HISS run on N vacancy near the interface of SiO2 on Si3N4, at a depth of 0.7 Å in amorphous Si3N4 from interface 1, 3-fold coordinated by Si (remark: one site in one model; shallow levels aren't counted; the defect moves or rebonds away from this site) finished: q(E_F = E_VBM), a-Si3N4 = 1 e, q(E_F = E_CBM), a-Si3N4 = -1 e